Task: estimate the DFT-PBEsol result for SnMnLi2Se4 [I-4] (under biaxial strain of +3% in the (110) plane) (remark: doubtful).
Answer: directional harmonic mean hole mass ⟨1/m_h*⟩⁻¹ 1.084 m₀

Q: What does DFT-PBEsol give for Ca2CdSbBi [Cmc21]?
A: The V/N is 29.3 A^3/atom.

Task: estimate the SCAN+rVV10 result for BiSnIn2Au [P3m1] (under biaxial strain of -1.5% in the (0001) plane).
Answer: V/N 26.2 A^3/atom

Task: estimate the TPSS result for AuPd [Pm-3m].
Answer: V/N 16.2 A^3/atom

Q: What does DFT-PBEsol give for lapieite (NiCuSbS3) (under biaxial strain of +1% in the (001) plane) (remark: doubtful: the gap is so narrow that the bands may be inverted)?
A: The directional harmonic mean hole mass ⟨1/m_h*⟩⁻¹ is 0.573 m₀.

Task: estimate the DFT-r2SCAN result for W2NbGe2Si4 [Fmm2] (uniaxial strain ε = -2.25% along [010]).
Answer: cell parameter a 4.652 Å, lattice constant b 7.855 Å, cell length c 13.93 Å, density ρ 9.374 g/cm3, ⟨d_NN⟩ 2.599 Å and shortest center-to-vertex distance in the Si coordination polyhedron 2.568 Å

Q: What does MACE-MPA-0 (machine-learned potential) give for CuRu3 [Pmm2]?
A: The formation energy per atom is 0.22 eV atom⁻¹.

Task: estimate the DFT-HSE06 result for CoRh2Nb [P4/mmm].
Answer: formation energy per atom -0.34 eV atom⁻¹

Q: What does DFT-HSE06 give for a sheet of MgCl2 (+1% biaxial strain in its plane)?
A: The calculated band-gap energy is 7.44 eV.

Task: estimate the r2SCAN0 result for Cs3AlF6 (tricesium hexafluoroaluminate) [I4/mmm].
Answer: calculated band-gap energy 8.86 eV

As measured, unstrained Bi2Te3 (tetradymite, R-3m) has an electron mass of 0.58 m_e (density-of-states).
Task: estimate the HSE06+D3 result for rhombohedral Bi2Te3 [R-3m] (+0.8% uniaxial strain along [0001]).
Answer: m_e* 0.12 m₀

Task: estimate the BEEF-vdW result for BiIn4Au5 [P3m1].
Answer: density of states within about 0.2 eV of the Fermi energy 0.401 states/eV per atom